Calculated properties

TASK gives monoclinic Ag$_{2}$Cr$_{2}$SnS$_{6}$ (space group No. 12) a largest spin moment on one atom of 3.307 μB.

r2SCAN+D3(BJ) gives a sheet of Ni2TeSe3 (space group R-3m) (2 layers) a cleavage energy of 0.5 J/m2.

PBEsol gives scandium incorporated on the hafnium sublattice in tetragonal CaHf$_{2}$Ir$_{2}$ (space group No. 139) (substituted fraction x = 1/10) a substitution energy of 0.1 eV.

r2SCAN predicts that tetragonal Cs$_{2}$UO$_{4}$ (space group No. 139) has a theoretical smallest direct gap of 2.086 eV.

MACE-MPA-0 (machine-learned potential) gives monoclinic Pd$_{2}$AsSe (space group No. 14) a volume of 18 Å³/atom.

HSE06 gives a neutral nitrogen interstitial in orthorhombic GaAlNP (space group No. 31) (supercell size: 32 atoms) (remark: doubtful) a net spin moment of the cell of 1 μB and a largest spin moment on one atom of 0.160 μB.

r2SCAN predicts that triclinic Co$_{2}$Rh$_{4}$Ni$_{5}$ (space group No. 2) (remark: doubtful) has a volume of 12 Å³/atom.

HSE06 predicts that orthorhombic BeCd$_{2}$SeTe$_{2}$ (space group No. 44) has a theoretical widest gap near the Fermi level of 1.781 eV and a theoretical gap between filled and empty levels of 1.781 eV.